We ran rev-vdW-DF2 on the band of the symmetric Si-H stretch of SiH3 bonded to Si (one mode per cell) at the reacting site after the step Si2H6(g) → Si2H5* + H* (at the two atoms of one dimer (bare Si and bare Si)) on otherwise H-passivated Si(001)-(2×1) surface (cell area 2.4 nm²) (remark: not checked against measurements; the product may have lower forms) and found that its infrared intensity (per cell, field normal to the surface) is 0.3 km/mol.
We ran HSE06-D3(BJ)//r2SCAN+rVV10 on bis(ethylbenzene)molybdenum adsorbed on a full inhibitor layer of bis(dimethylamino)dimethylsilane (bound by SiMe2(NMe2)2 + H* → SiC4H12N* + C2H7N; 1.8 per nm²) on amorphous Al$_2$O$_3$ with 7.2 OH/nm² (1.11 nm² supercell) (remark: not checked against measurements; crowded by its periodic images; one patch of a glass that a learned potential made; the slab has a lower form) and found that its molecular adsorption energy (negative if bound) is -0.88 eV.
We ran ωB97M-V//ωB97X-D3(BJ) on the gas-phase dissociative ionization e⁻ + GeCl2(NH2)2 → GeCl(NH2)2⁺ + Cl + 2 e⁻ (remark: not checked against measurements) and found that its thermochemical threshold energy at 0 K is 10.93 eV.
When an O atom (bonded to 1 In, 1 Ga and 1 Zn; 3.60 Å from the defect) at an O vacancy (charge +2; the missing O was bonded to 2 Ga and 1 Zn; nearest metals Zn at 2.2 Å, Ga at 2.3 Å, Ga at 2.3 Å, Ga at 3.0 Å and Ga at 3.2 Å) in a-InGaZnO (In:Ga:Zn = 1:2:1) is calculated with r²SCAN (remark: not checked against measurements; a learned potential made the glass; without the cell's charged background, about 0.2 eV higher per unit of positive charge; with the core hole its sign may differ), the initial-state O 1s binding-energy shift (relative to its element's mean in the defect-free film) is -0.32 eV and the initial-state O 1s binding-energy shift (relative to the same atom without the defect) is 0.17 eV.
We ran rev-vdW-DF2//r2SCAN+rVV10 on the reaction N-H* + MoO2Cl2 → N-MoO2Cl* + HCl at a full inhibitor layer of hexafluoroacetylacetone (enol) (bound by Hhfac + NH2* → C5HO2F6* + NH3; 1.7 per nm²), less one molecule per cell, on a-Si$_3$N$_4$ with 4.3 NH$_2$/nm² and 4.3 NH/nm² (1.16 nm² supercell) (remark: not checked against measurements; its edge-sharing tetrahedra may be unusually reactive; one patch of a glass that a learned potential made; the slab has a lower form) and found that its reaction energy (from the separated reactants to the separated products) is -0.08 eV.
When an O atom (bonded to H and C; donating an H bond to O) of gaseous trifluoroacetylacetone (enol) (Htfac) (free molecule) is calculated with RPBE ΔSCF on r2SCAN+rVV10 geometries, the core-level O 1s binding energy (from the vacuum level, calibrated to one measured line) is 539.43 eV and the core-level O 1s binding-energy shift (relative to O bonded to 2 H in gaseous H2O) is -0.47 eV.
We ran r2SCAN on r2SCAN+rVV10 geometries on the reaction C=C + HF → C(F)-CH of one molecule with one C=C bond in a-C:H with 36 at.% H (modeled as C$_{96}$H$_{54}$) (at one 1.35 Å bond picked for a low transition state, with the attacked C bonded to 3 C, and the double bond's other C to 3 C at angles of 109° and 115° to the bond) (remark: barely checked against measurements; the glass is a bond-switching model; probably about 0.2 eV too low, to judge by coupled cluster on molecules) and found that its transition-state energy (relative to the free gas and the empty glass) is 0.78 eV and its activation barrier (from the molecule's lowest state beside the bond) is 1.06 eV.
When cyclo[CH2CH2CH2CH2CH2] adsorbed on Ni-terminated δ-Ni2Si(100) (axes b < a < c) is calculated with optB88-vdW//rev-vdW-DF2 (remark: the same calculation in rev-vdW-DF2 missed its lab check on binding energies), the harmonic free energy of adsorption at 10 Pa (200 °C) is 0.39 eV, the harmonic free energy of adsorption at 10 Pa (300 °C) is 0.63 eV and the harmonic free energy of adsorption at 10 Pa (400 °C) is 0.87 eV.
When the P21/c monoclinic phase of Hf$_{0.5}$Zr$_{0.5}$O$_2$ with Ce dopants occupying 12.5% of cation sites (film constrained in plane to the (001) net of the polar phase, biaxially strained by 0%, own lowest-energy orientation, alloy modeled by one Hf$_{14}$Zr$_{14}$Ce$_4$O$_{64}$ SQS) is calculated with LDA (remark: not checked against measurements), the shortest edge of the pseudocubic cell is 5.050 Å, the middle edge of the pseudocubic cell is 5.230 Å and the longest edge of the pseudocubic cell is 5.270 Å.
We ran PBE0-D3(BJ) on the gas-phase reaction AlMeCl2 + HF → AlMeFCl + HCl and found that its reaction enthalpy at 298 K is -18.1 kJ/mol and its reaction entropy at 298 K and 1 bar is 11 J/(mol K).
We ran r2SCAN+rVV10 on the reaction Zr* + 4 F* + 2 PMe3(g) → ZrF4(PMe3)2(g) at the added Zr atom (originally bonded to 6 F) on β-ZrF4(100) with one added ZrF4 unit (1.54 nm² cell) (remark: not checked against measurements) and found that its overall reaction energy per atom removed is 0.38 eV.
We ran RPBE//r2SCAN+rVV10 on the etch step (*O)2Si(CH3)2 + HF(g) + H2O(g) → (*O)SiF(CH3)2 + *OH + H2O(g) (HF breaking the Si-O back bond, with H2O as the proton's relay) on amorphous SiO$_2$ slab with 4.1 Si-bound CH$_3$ groups per nm² of surface (reacting Si: initial d(Si-O) = 1.64, 1.65 Å, d(Si-C) = 1.84, 1.85 Å, 1.65 Å bond broken, 1.45 nm² supercell) (remark: r2SCAN+rVV10 missed its lab check on barriers; a lower adsorbed state, with the proton already passed, may exist; may include the release of crowding strain; one patch of a glass that a learned potential made; one site of one small amorphous model) and found that its activation barrier (from the adsorbed state) is 1.52 eV.
We ran r2SCAN+rVV10 on t-phase ZrO$_2$ (P42/nmc) with 6.25% Mg (cation-site basis) and 3.12% compensating O vacancies (O-site basis) (film constrained in plane to the (111) net of the polar phase, biaxially strained by -2%, own lowest-energy orientation, alloy modeled by one Zr$_{30}$Mg$_2$O$_{62}$ SQS) and found that its mean Born effective charge of Mg is 2.27 e, its mean Born effective charge of Zr is 5.36 e and its mean Born effective charge of O is -2.67 e.
We ran RPBE//r2SCAN+rVV10 on a neutral P atom on Si's site in clean silicon (111) surface with a 2×2 array of adatoms (1.54 nm² surface cell) (remark: r2SCAN+rVV10 missed its lab check) and found that its segregation energy from the sixth atomic layer to an adatom's place (negative if favourable) is -0.25 eV, its segregation energy from the sixth atomic layer to the top atomic layer (a site that bears an adatom) (negative if favourable) is -0.37 eV, its segregation energy from the sixth atomic layer to the top atomic layer (a threefold site) (negative if favourable) is -1.18 eV, its segregation energy from the sixth atomic layer to the second atomic layer (negative if favourable) is -0.43 eV and its segregation energy from the sixth atomic layer to the third atomic layer (negative if favourable) is -0.35 eV.
When Rh (fcc) sigma-3 (112)[1$\bar{1}$0] symmetric tilt grain boundary containing C (ground-state interstitial site, Γ = 1/0.71 atoms/nm²) is calculated with r²SCAN (remark: this method missed its lab check), the segregation energy from an interstitial site in bulk Rh (negative if bound) is -0.46 eV.
We ran RPBE on rev-vdW-DF2 geometries on Sr/1H-TaS$_2$ monolayer with one upper-face S monovacancy (one Sr atom, no substrate) (remark: the same calculation in r2SCAN+rVV10 missed its lab check; a site away from the opening is lower) and found that its binding energy (at its deepest site, against the free atom, positive if bound) is 3.50 eV and its energy relative to an adatom on the pristine sheet (at its deepest site) is 0.61 eV.
When t-phase ZrO$_2$ (space group P42/nmc) with 3.12 cation% Mg and 6.25 cation% Nb (fully relaxed Zr$_{29}$Nb$_2$MgO$_{64}$ supercell, one special quasi-random structure) is calculated with HSE06 (remark: not checked against measurements), the shortest edge of the pseudocubic cell is 5.065 Å, the middle edge of the pseudocubic cell is 5.065 Å and the longest edge of the pseudocubic cell is 5.206 Å.
We ran r2SCAN+rVV10 on a Si dangling bond back-bonded to three Si atoms near the Si$_2$N$_2$O/Si(001) interface (1.0 Å into the Si from interface 2, total charge 0, reaction: Si• + H2 → Si-H + H) (remark: one path at one site in one model; the released atom ends up bonded, not free; an end point may not be fully relaxed; the same calculation in HSE06 missed its lab check) and found that its forward barrier is 0.79 eV.
We ran LDA on Sn-substituted rutile TiO$_2$ (5 Sn_Ti per 8-f.u. cell) (single SQS, zero stress, space group Imm2, ideal rutile axes with a ≤ b) (remark: the same calculation in PBEsol on the r2SCAN+rVV10 structure missed its lab check) and found that its optical permittivity along a is 5.16, its optical permittivity along b is 5.16 and its optical permittivity along c is 5.96.
When a freestanding ($\bar{1}$01)-oriented monoclinic HfO$_2$ (P21/c) thin film with a thickness of 8 cation layers (each surface carrying 3 added HCl per 35 Å²) is calculated with r2SCAN+rVV10 (remark: not checked against measurements), the mean bond length in cation layer 1 (counted from the surface, mean of both faces) is 2.183 Å, the mean bond length in cation layer 2 (counted from the surface, mean of both faces) is 2.128 Å, the mean bond length in cation layer 3 (counted from the surface, mean of both faces) is 2.125 Å and the mean bond length in cation layer 4 (counted from the surface, mean of both faces) is 2.124 Å.
When an O atom (bonded to 1 Ga and 3 Zn; 2.66 Å from the defect) at an O vacancy (charge 0; the missing O was bonded to 2 In and 1 Zn; nearest metals Zn at 1.7 Å, In at 1.8 Å, In at 2.2 Å, Zn at 2.7 Å and Zn at 3.1 Å) in amorphous InGaZnO4 is calculated with HSE06 on r2SCAN geometries (remark: such values missed their lab check; a learned potential made the glass), the quadrupole coupling C_Q of ¹⁷O is 1.85 MHz.
When adsorbed MoO$_2$Cl$_2$ + adsorbed Si → adsorbed MoO$_2$Cl + adsorbed SiCl on Si-terminated tetragonal MoSi$_2$(112) is calculated with RPBE//rev-vdW-DF2 (remark: this method puts whole depositions too far uphill; the surface itself rearranges), the reaction energy (each species adsorbed separately) is -0.73 eV.
When the Ru + Ru system (two neutral atoms in free space) (lowest potential curve found, separated-atom asymptote set to zero) is calculated with scalar-relativistic CCSD(T) (remark: not checked against measurements), the interaction energy (0.5 Å apart) is 2783.5 eV, the interaction energy (0.6 Å apart) is 1586.0 eV, the interaction energy (0.7 Å apart) is 931.4 eV, the interaction energy (0.8 Å apart) is 538.0 eV, the interaction energy (0.9 Å apart) is 312.1 eV and the interaction energy (1 Å apart) is 184.1 eV.
We ran a collision-limit estimate on CCSD(T)//PBE0-D3(BJ) on the gas-phase reaction ZrCl(OH)3 → Zr(OH)3 + Cl (remark: not checked against measurements) and found that its log10 of an upper bound on the high-pressure rate constant in s⁻¹ (200 °C) is -37.8, its log10 of an upper bound on the high-pressure rate constant in s⁻¹ (300 °C) is -28.5 and its log10 of an upper bound on the high-pressure rate constant in s⁻¹ (400 °C) is -21.9.
We ran LAK with a full core hole on r2SCAN geometries on an O atom (neighbours Ga at 1.86 Å (which has 5 O), Zn at 1.87 Å (4 O), In at 2.05 Å (5 O); 2.51 Å from the defect) at an O vacancy (charge +2; the missing O was bonded to 2 In and 2 Zn; nearest metals Zn at 2.2 Å, Zn at 2.4 Å, In at 2.5 Å, In at 2.7 Å and Ga at 2.9 Å) in a-InGaZnO (In:Ga:Zn = 2:1:1) (broadening of 1 eV, energy axis shifted so the ZnO peak matches experiment) (remark: such values missed their lab check; a learned potential made the glass; includes a lasting rearrangement of the glass) and found that its peak energy of the O K-edge absorption (5th of 5 peaks) is 545.6 eV.
When Mo(N(CH3)2)4 adsorbed on Mo(110) is calculated with optB88-vdW//rev-vdW-DF2 (remark: the same calculation in rev-vdW-DF2 missed its lab check; some starts fell apart, so it may be short-lived), the adsorption energy (negative if bound) is -3.98 eV and the formation energy (against Mo(s), CH4(g), NH3(g) and H2(g)) is 4.85 eV.
We ran RPBE + Boltzmann transport with electron-phonon scattering on NaCl-type YP (remark: the same calculation in r2SCAN missed its lab check on Hall coefficients for a constant mean free path) and found that its ordinary weak-field Hall coefficient at 295 K (negative if electron-like) is -9.50 ×10⁻¹⁰ m³/C and its phonon-limited Hall mobility at 295 K is 31 cm²/(V s).
We ran PBE0-D3(BJ)//ωB97X-D3(BJ) on the gas-phase ion-pair formation e⁻ + ZnEt(nBu) → Zn(nBu)⁺ + C2H5⁻ + e⁻ (remark: not checked against measurements) and found that its thermochemical threshold energy at 0 K is 9.83 eV.
When the reaction MoCl5 → MoCl4* + Cl* at a full inhibitor layer of aniline (bound by aniline + OH* → C6H6N* + H2O; 2.7 per nm²), less one molecule per cell, on amorphous MoO$_3$ with an OH density of 4.1 nm⁻², as a model of native Mo oxide (1.46 nm² supercell) is calculated with optB88-vdW//r2SCAN+rVV10 (remark: not checked against measurements; its electronic state is in doubt; one patch of a glass that a learned potential made), the reaction energy (from the separated reactants to the adsorbed products) is -1.59 eV.
We ran PBEsol on r2SCAN+rVV10 geometries on a free-standing (011) film of 8 cation layers cut from polar orthorhombic (Pca21) Hf0.5Zr0.5O2 (polar axis c, Hf and Zr in alternate planes, with 1 H2O taken up on each face and 1 × (H⁺ taken off on the positive face and H⁺ added on the negative face) per 37 Å² cell) (remark: not checked against measurements) and found that its surface energy (mean of both faces, relative to the crystal and free H2O at 0 K) is 0.8 J/m2, its energy relative to the bulk monoclinic (P21/c) phase and free H2O at 0 K is 274.7 meV per cation and its energy of the crystal that it was cut from relative to the bulk monoclinic (P21/c) phase is 55.2 meV per cation.
When Al interstitial in a-AlN (q = 0 e, averaged over the simulation cells) is calculated with r²SCAN (remark: not checked against measurements; a learned potential made the glass; charge or spin leaves the guest in some cells; a lower path may be missing), the barrier to migrate 10 Å from its lowest site is 3.52 eV.
When pseudomorphic Fe/Pt(111) (3-ML overlayer) is calculated with r2SCAN+rVV10 (remark: the slab's magnetism may be an artefact), the work function is 4.30 eV, the shortest distance from the first layer to substrate Pt is 2.60 Å, the Bader charge per atom of the first layer is 0.38 e, the magnitude of the top layer's Hirshfeld spin moment per atom is 3.08 μB and the top layer's d-band centre relative to the Fermi level is -1.22 eV.